G0W0@ωB97X-D3(BJ)//ωB97X-D3(BJ) predicts that gaseous CuCl(PMe3) (name: chloro(trimethylphosphine)copper) (remark: not checked against measurements) has an electron binding energy of occupied level 13, numbered downward from the highest with degenerate levels taken together of 22.2 eV, an electron binding energy of occupied level 14, numbered downward from the highest with degenerate levels taken together of 23.5 eV and an electron binding energy of occupied level 15, numbered downward from the highest with degenerate levels taken together of 25.4 eV.

rev-vdW-DF2 gives Al(C2H5)(EtCp) adsorbed on Al/Ru-terminated RuAl(110) (remark: an adsorbate's ring lies on the surface, and has nearly left its metal; some starts fell apart, so it may be short-lived) a q_Bader(ads) of 0.07 e, a ΔWF on adsorption, 1.77 nm² per adsorbate of -0.50 eV and a highest unscaled harmonic adsorbate frequency ω_max of 3073 1/cm.

r²SCAN predicts that Mg on Hf's site next to S on O's site in monoclinic HfO2 in P21/c (in its lowest form at each charge) (remark: not checked against measurements) has a relaxation volume in charge state 0 of 9.6 Å³, a slope of the defect formation energy versus biaxial strain in the (001) plane (tensile positive) for charge state 0 of -159 meV/% and a formation energy change per unit tensile strain under [100] uniaxial stress, defect charge 0 of -158 meV/%.

RPBE//rev-vdW-DF2 predicts that HCOO adsorbed on Ru(0001) precovered with 1.3 (Cp) per nm² (1.59 nm² cell) (remark: the same calculation in rev-vdW-DF2 missed its lab check on clean surfaces) has an E_f [H2O(g)/CH4(g)/H2(g) reference] of 1.52 eV.